CuCoGaO4 in Imma, Ni dopant on a Co site, 1/4 substitution by DFT (LDA) (remark: not the ground state) -> electronic DOS in a window of about ±0.4 eV centered on the Fermi energy 0.739 states/eV per atom, spin polarisation near the Fermi level -17.35 %, net spin magnetisation per cell 10.69 μ_B, largest local magnetic moment (spin contribution) 2.572 μ_B
Ni6AgS8 in R-3, neutral S-site vacancy (next to 4 Ni), 30 atoms per supercell by SOGGA -> electronic DOS in a window of about ±0.4 eV centered on the Fermi energy 0.575 states/eV per atom
Pd2Ge in I4/mmm by DFT-PBEsol -> electronic DOS in a window of about ±0.4 eV centered on the Fermi energy 0.353 states/eV per atom
Ti4Nb3 in P21/m, neutral Nb vacancy (site 1 of 3), 28-atom cell by vdW-DF3-opt1 -> electronic DOS in a window of about ±0.4 eV centered on the Fermi energy 1.517 states/eV per atom
RhNi5In3Sn3 in Pmm2, neutral In vacancy (next to 3 In and 6 Ni), 24-atom cell by SOGGA -> electronic DOS in a window of about ±0.4 eV centered on the Fermi energy 0.545 states/eV per atom
Pt7Cu in Fm-3m, Zn dopant on a Pt site (next to 12 Pt), 1/28 substitution by DFT-PBEsol -> electronic DOS in a window of about ±0.4 eV centered on the Fermi energy 1.069 states/eV per atom
Sr2ScAu4Ga3 in P-4m2, neutral Au-on-Ga antisite (5-fold site), 30 atoms per supercell by HISS -> electronic DOS in a window of about ±0.4 eV centered on the Fermi energy 0.402 states/eV per atom
RuRh2Al3 in P4/mmm by hybrid DFT (HSE06) -> electronic DOS in a window of about ±0.4 eV centered on the Fermi energy 0.195 states/eV per atom